First-principles data

Compound  Case  Theory  WBI of the Zr–O bond to the leaving group  IAO partial charge of the central Zr [e]  IAO-derived partial atomic charge on the O being displaced [e]  Zr-O WBO (bond being formed)
first transition state in the aqueous cleavage of the Zr-O bond of Zr(OH)3-OZr(OH)3 (a cluster model of ZrO2) by oxalic acid  3 further explicit waters, etchant at 1 mol/L, a path on which the metal first binds the new group; at this point: Zr-O forms  ωB97M-V/SMD//B3LYP-D4  0.54  1.82  -0.81  0.04